Task: estimate the RPBE on rescaled r2SCAN geometries result for the Mn_Ir + N_i defect complex in Ir (space group Fm$\bar{3}$m) (108-site supercell, 4.22 Å apart, sharing 1 host neighbour, N beside 4 Ir) (remark: not checked against measurements; the functionals find different magnetic states).
Answer: binding energy E$_{b}$ (positive values indicate an attractive interaction) 0.071 eV

Q: What does LAK on r2SCAN geometries give for an O atom (bonded to 4 Zn; 3.41 Å from the defect) at an O vacancy (charge 0; the missing O was bonded to 1 Ga and 3 Zn; nearest metals Zn at 1.4 Å, Ga at 1.7 Å, Zn at 1.9 Å, Zn at 2.4 Å and Zn at 3.4 Å) in gallium zinc oxide (amorphous, 1 Ga per 2 Zn) (remark: such values missed their lab check; a learned potential made the glass)?
A: The nuclear quadrupole coupling constant C_Q of ¹⁷O is 3.65 MHz.

Q: What does HSE06 on r2SCAN+rVV10 geometries give for antipolar orthorhombic (Pbca) HfO2 with La on 6.25% of the cation sites and compensating vacancies on 1.56% of the O sites (clamped to the polar phase's (111) plane at -3% biaxial strain, in its own lowest orientation, one quasi-random Hf30La2O63 cell) (remark: not checked against measurements)?
A: The highest occupied electronic level measured from that of the polar Pca2_1 film, with energies lined up at the anions is 0.03 eV and the lowest unoccupied level relative to that of the polar Pca21 film, aligned at the anions is -0.27 eV.

Task: estimate the PBEsol (partly with r2SCAN force constants) + T-matrix result for oxygen vacancies in ZnInGaO$_{4}$ (space group R3m) (ordered model, (1 Ga + 3 In)-coordinated O site, neutral) (remark: not checked against measurements; the real, disordered material conducts heat much less well; a lower structure may have been missed; this charge state may not be the stable one).
Answer: frequency of the lowest phonon-scattering resonance, sharp or broad, determined from scattering phase shifts 2.0 THz